Formula  Space group  Functional  Lowest Γ-point optical phonon frequency (PBEsol, negative if imaginary) [cm-1]  GGA-PBEsol frequency of the top Gamma-point phonon excluding the LO shift [cm-1]  Lowest phonon frequency at cell-doubling q-points (PBEsol, negative if imaginary) [cm-1]  Largest imaginary phonon frequency from PBEsol (shown as negative, 0 if none) [cm-1]  ω_max (PBEsol phonons) [cm-1]  Mean vibrational frequency calculated with the PBEsol functional [cm-1]
LuCo2Tl  Pmma  PBEsol, harmonic  53  269  34  0  275  128